## Nb on Zr's site in amorphous ZrB2, mean over sites
r²SCAN results
remark: not checked against measurements; a learned potential made the glass; sites were chosen for an easy hop of the host's atom
attractive interaction energy with a neighbouring Zr vacancy (negative if repulsive): -0.07 eV
ΔE‡ for the hop into a neighboring Zr vacancy: 1.97 eV
relative activation energy for vacancy hopping vs Zr (barrier difference less binding): 0.74 eV